Computed values

optB88-vdW//rev-vdW-DF2 gives Si3H8* dissociation into SiH3SiHSiH3* and H* on Si-terminated TaSi2(10-12) with 7.9 preadsorbed Br atoms per nm² (1.53 nm² cell) (remark: the same calculation in rev-vdW-DF2 missed its lab check on clean surfaces' barriers; the layer has a lower arrangement that the search missed; the surface itself rearranges; the layer rearranges into a higher form than its reference, and a lower one may exist; may include a further rebuilding of the surface; only an estimate, as no saddle converged) an apparent activation energy relative to the gas-phase reactant of 1.37 eV.
rev-vdW-DF2 predicts that the reaction Rh(CH2CHCHCH2)(Cp)* → Rh(CH2CHCCH2)(Cp)* + H* on Rh(111) precovered with 12.7 H per nm² (1.57 nm² cell) (remark: this method missed its lab check on clean surfaces' barriers; the barrier may be too high, as the path starts above the reactants' lowest state) has an apparent activation energy relative to the gas-phase reactant of -0.32 eV.
rev-vdW-DF2 predicts that the reaction SiH2Cl2* → SiHCl2* + H* on Si-terminated NiSi2(111) precovered with 1.7 PF3 per nm² (1.15 nm² cell) (remark: this method missed its lab check on clean surfaces' barriers) has an apparent activation energy relative to the gas-phase reactant of 0.07 eV and a transition-state destabilization relative to the clean surface, both energies referenced to the gas (positive = less stable) of -0.07 eV.
r²SCAN+rVV10//rev-vdW-DF2 predicts that the reaction Ru(C6H6)(tmm)* → Ru(C6H6)* + tmm* on Ru(0001) precovered with 10.1 H per nm² (1.59 nm² cell, tmm: trimethylenemethane) (remark: the same calculation in rev-vdW-DF2 missed its lab check on clean surfaces' barriers; the barrier may be too high, as the path starts above the reactants' lowest state; the search may have missed a lower arrangement of the layer; the path may rise further; any barrier to entering the layer is left out; only an estimate, as no saddle converged) has an apparent activation energy relative to the gas-phase reactant of -0.95 eV.
rev-vdW-DF2 predicts that the reaction HI* → H* + I* on Mo(110) precovered with 2.3 (Cp) per nm² (1.75 nm² cell) (remark: this method missed its lab check on clean surfaces' barriers; any barrier to entering the layer is left out; the saddle is mainly another motion than the bond's breaking) has an apparent activation energy relative to the gas-phase reactant of -0.85 eV.
optB88-vdW//rev-vdW-DF2 predicts that the reaction Ni(tmeda)Cl2* → NiCl2* + tmeda* on Al/Ni-terminated NiAl(110) precovered with 3.0 CH3CH(CH2)CH3 per nm² (1.64 nm² cell, tmeda: tetramethylethylenediamine) (remark: the same calculation in rev-vdW-DF2 missed its lab check on clean surfaces' barriers; the path may rise further; any barrier to entering the layer is left out; only an estimate, as no saddle converged) has an apparent activation energy relative to the gas-phase reactant of -0.93 eV.
RPBE//rev-vdW-DF2 predicts that the reaction N2H4* → 2 NH2* on Ir(111) precovered with 7.8 F per nm² (1.03 nm² cell) (remark: any barrier to entering the layer is left out) has an apparent activation energy relative to the gas-phase reactant of -1.90 eV.
r²SCAN+rVV10//rev-vdW-DF2 gives decomposition of Si3H8* to SiH3SiH2* + SiH3* on t-MoSi2(112) with Si termination and a precoverage of 6.5 Br/nm² (1.24 nm² cell) (remark: the same calculation in rev-vdW-DF2 missed its lab check on clean surfaces' barriers; the layer has a lower arrangement that the search missed; the barrier may be too high, as the path starts above the reactants' lowest state; the surface itself rearranges; the layer rearranges into a higher form than its reference, and a lower one may exist) an apparent activation energy relative to the gas-phase reactant of 1.36 eV and a transition-state destabilization relative to the clean surface, both energies referenced to the gas (positive = less stable) of 1.39 eV.
RPBE//rev-vdW-DF2 predicts that the reaction Ni(EtCp)2* → Ni(cyclo[C(CHCH3)CHCHCHCH])(EtCp)* + H* on Ni/Si-terminated NiSi(111) precovered with 3.9 CH3 per nm² (1.54 nm² cell) (remark: any barrier to entering the layer is left out) has an apparent activation energy relative to the gas-phase reactant of 1.21 eV.
optB88-vdW//rev-vdW-DF2 predicts that the reaction Cu(P(CH3)3)(Cp)* → Cu(Cp)* + P(CH3)3* on Al/Cu-terminated θ-CuAl2(101) (remark: the same calculation in rev-vdW-DF2 missed its lab check) has an apparent activation energy relative to the gas-phase reactant of -1.30 eV.
RPBE//rev-vdW-DF2 predicts that the elementary step AlH(CH3)2* → Al(CH3)2* + H* on Al3Ta(110) (Al termination) with N(CH3)2 pre-adsorbed at 3.6 per nm² (1.4 nm² cell) has an apparent activation energy relative to the gas-phase reactant of 0.77 eV and a transition-state destabilization relative to the clean surface, both energies referenced to the gas (positive = less stable) of 1.33 eV.